Computed values

Compound	Case	Theory	Remark	Result
α-cristobalite SiO₂(101) surface with 4.9 single silanol groups per nm²	band of the Si-O stretch of O bonded to Mg and Si (one mode per cell) at the reacting site after the step Mg-O-H* + Hf(NMe2)4 → Mg-O-Hf(NMe2)3* + HNMe2 (earlier: MgCp2 binds at O-H and loses Cp as CpH, then H2O replaces the grafted group's Cp with OH, releasing CpH), cell covering 1.6 square nanometres	PBEsol	not checked against measurements; the product may have lower forms; rough, from few k-points	infrared intensity (per cell, summed over both in-plane directions) 160 km/mol
β-Si₃N₄(0001) with surface densities of 6.0 nm⁻² for NH₂ and 6.0 nm⁻² for NH	band of the Si-N stretch of NH2 bonded to Si (mixed with the motion of the slab's own bonds; 5 modes per cell) at the reacting site before the step N-H* + Hf(NEtMe)4 → N-Hf(NEtMe)3* + HNEtMe, cell covering 1.5 square nanometres	rev-vdW-DF2	not checked against measurements	infrared intensity (per cell, field normal to the surface) 100 km/mol
Si(100)-(2×1):H,NH₂ (one of each per dimer, NH₂ at the same end of every dimer in a row)	band of the bend of SiH bonded to three Si (4 modes per cell) at the reacting site before the step N-H* + MoO2Cl2 → N-MoO2Cl* + HCl, cell covering 1.2 square nanometres	PBEsol	not checked against measurements	infrared intensity (per cell, field normal to the surface) 0.4 km/mol
hydroxylated α-Al2O3(0001), with 15.3 bridging OH per nm²	band of the Ti-O stretch of O bonded to two Al and Ti (mixed with the Al-O stretch of O bonded to two Al and Ti; one mode per cell) at the reacting site after the step O-SiMe3* + TiCl4 → O-TiCl3* + SiMe3Cl (earlier: SiMe3(NMe2) binds at O-H and loses NMe2 as HNMe2), 1.4 nm² cell	PBEsol	not checked against measurements; the product may have lower forms; rough, from few k-points	infrared intensity (per cell, summed over both in-plane directions) 150 km/mol
amorphous InGaZnO4 with 6.9 OH per nm²	band of the bend of OH bonded to Ga and In (the highest in wavenumber of 4 such; one mode per cell) at the reacting site before the step O-SiH2(NEt2)* + H2O → O-SiH2(OH)* + HNEt2 (earlier: SiH2(NEt2)2 binds at O-H and loses NEt2 as HNEt2), 1.2 nm² cell	rev-vdW-DF2	not checked against measurements; one small patch, and a learned potential made the glass	infrared intensity (per cell, field normal to the surface) 11 km/mol
hydroxylated monoclinic HfO2(-111), with 2.3 terminal OH and 2.3 bridging OH per nm²	band of the antisymmetric N-C stretch of CH3 bonded to N (one mode per cell) at the reacting site after the step O-H* + SiMe2(NMe2)2 → O-SiMe2(NMe2)* + HNMe2, 1.3 nm² cell	r²SCAN+rVV10	not checked against measurements; the product may have lower forms	infrared intensity (per cell, field normal to the surface) 0.6 km/mol
2×1-reconstructed (100) face of germanium with one hydrogen atom chemisorbed on every dimer atom	band of the rock of CH3 bonded to Si (the 3rd highest in wavenumber of 3 such; one mode per cell) at the reacting site after the step Ge-H* + SiMe3(NMe2) → Ge-SiMe3* + HNMe2, cell covering 1.3 square nanometres	rev-vdW-DF2	not checked against measurements; the product may have lower forms	infrared intensity (per cell, field normal to the surface) 0.0 km/mol
clean (0001) surface of ruthenium	band of the rock of CH3 bonded to Ru and Si (mixed with the rock of CH3 bonded to Si; the 3rd highest in wavenumber of 3 such; 3 modes per cell) at the reacting site before the step Cl* + SiMe3* → SiMe3Cl (earlier: SiMe3Cl dissociates at its bond to Cl), cell covering 1.0 square nanometres	r²SCAN+rVV10	not checked against measurements	infrared intensity (per cell, field normal to the surface) 1.9 km/mol